Calculated properties

| Crystal | Case | Method | Remark | Result |
|---|---|---|---|---|
| bare NiAl(110) surface | surface Ni atom (bonded to 6 Al and 4 Ni, and to C of the adsorbate; 0.1 Å below the adsorbate-free surface's top heavy atom; one of 2 alike) beside reacted hexafluorobutadiene (split into 2 × F (on Al) and C4F4 (on Al and Ni)), adsorbed at an areal density of 1.08/nm² | RPBE ΔSCF on r2SCAN+rVV10 geometries | its lab check passed, but had no case like this; other products may be lower | Ni 2p3/2 core-level binding energy relative to E_F (calibrated against one experimental peak) 852.79 eV; Ni 2p3/2 BE shift from the substrate signal -0.08 eV |
| bare NiSi(010), in the setting Pnma, whose b is the shortest axis | surface Ni atom (bonded to 4 Si, and to 2 C of the adsorbate; 0.2 Å above the adsorbate-free surface's top heavy atom) beside intact adsorbed benzene, coverage 0.89 per nm² | r2SCAN ΔSCF on r2SCAN+rVV10 geometries | its lab check passed, but had no case like this; the thin slab distorts; the surface is metastable, as it has a lower form; its calibration, in a metal, may not carry over | Ni 2p3/2 core-level binding energy relative to E_F (calibrated against one experimental peak) 853.17 eV |